DFT results

Task: estimate the r2SCAN result for SrCaBr$_{2}$ (space group R$\bar{3}$m, rhombohedral) (remark: without LO-TO splitting).
Answer: highest optical phonon frequency at Γ 154 cm^-1